DFT results

HSE06-D3(BJ)//r2SCAN+rVV10 predicts that the etch step (*O)2SiF2 + COF2(g) → (*O)SiF3 + *OCOF (COF2 breaking the Si-O back bond; once the site has reacted with 1 HF) on (101) surface of α-cristobalite SiO<sub>2</sub> with a single-silanol density of 4.9 nm⁻² (1.63 nm² cell) has a calculated gap of the thin slab with its surface states (before the step) of 7.72 eV, a highest occupied level of the slab (before the step, relative to vacuum) of -9.14 eV, a lowest unoccupied level of the slab (before the step, relative to vacuum) of -1.41 eV, a calculated gap of the thin slab with its surface states (at the transition state) of 7.70 eV and a calculated gap of the thin slab with its surface states (with the products adsorbed) of 7.57 eV.

HSE06-D3(BJ)//r2SCAN+rVV10 gives the reaction Si-H* + AlCl3 → Si-AlCl2* + HCl (ligand exchange on a hydrogen-ended surface) on Si(111) with a monolayer of hydrogen (one H bound to each top Si) (1.15 nm² cell) (remark: its k-points omit Γ, so the gap may be too wide) a calculated gap of the thin slab with its surface states (before the step) of 1.85 eV, a highest occupied level of the slab (before the step, relative to vacuum) of -5.27 eV, a lowest unoccupied level of the slab (before the step, relative to vacuum) of -3.42 eV, a calculated gap of the thin slab with its surface states (at the transition state) of 1.84 eV, a calculated gap of the thin slab with its surface states (after the step, with any gaseous product gone) of 1.85 eV and a highest occupied level of the slab (after the step, with any gaseous product gone, relative to vacuum) of -5.71 eV.

HSE06-D3(BJ)//r2SCAN+rVV10 predicts that the etch step (*N)3Si(NH2) + HF(g) + HF(g) → (*N)3SiF + HF(g) + NH3(g) (HF replacing NH2, with a second HF as the proton's relay) on amorphous Si<sub>3</sub>N<sub>4</sub> surface terminated with 4.3 NH<sub>2</sub> and 4.3 NH per nm² (at the Si that starts bonded to N at 1.72, N at 1.75, N at 1.77 and N at 1.77 Å, whose 1.72 Å bond breaks, 1.16 nm² cell) (remark: one patch of a glass that a learned potential made; one site of one small amorphous model; the surface is metastable, as it has a lower form) has a calculated gap of the thin slab with its surface states (before the step) of 4.34 eV, a highest occupied level of the slab (before the step, relative to vacuum) of -5.17 eV and a lowest unoccupied level of the slab (before the step, relative to vacuum) of -0.83 eV.